DFT results

Compound  Symmetry  Functional  Crystal density [g cm⁻³]  Formation energy with respect to competing phases [meV/atom]  Cohesive energy per atom [eV/atom]  Electronic density of states at the Fermi level N(EF) [per eV per atom]
Pt₅CdSi  P4/mmm  r2SCAN  16.69  16  5.35  0.62